DFT results

Compound, Case, Method, Remark, Reaction energy of the conversion [eV]
clean rutile SnO2(110) surface, "reaction Sn* + GeCl4(g) → [1 Ge in Sn's place]* + SnCl4(g) at a top Sn atom (originally bonded to 5 O), 1.29 nm^2 surface supercell", ωB97M-V//r2SCAN+rVV10, not checked against measurements; sensitive to the slab's thickness, 0.35
bare Cr2O3(01-12), "reaction Cr* + ZrCl4(g) → [1 Zr in Cr's place, with 1 Cl adsorbed]* + CrCl3(g) at a top Cr atom (originally bonded to 5 O), 1.32 nm² cell", ωB97M-V//r2SCAN+rVV10, not checked against measurements, -0.44
bare anatase TiO2(101), "reaction Ti* + 2 In(CH3)3(g) → [2 In in Ti's place, with 2 CH3 adsorbed]* + Ti(CH3)4(g) at a top Ti atom (originally bonded to 5 O), 1.55 nm² cell", HSE06-D3(BJ)//r2SCAN+rVV10, not checked against measurements; a state may be metastable, 1.86
bare (0001) surface of α-Al2O3, "reaction Al* + In(CH3)3(g) → [1 In in Al's place]* + Al(CH3)3(g) at a top Al atom (originally bonded to 3 O), 1.37 nm^2 surface supercell", RPBE//r2SCAN+rVV10, not checked against measurements, 3.29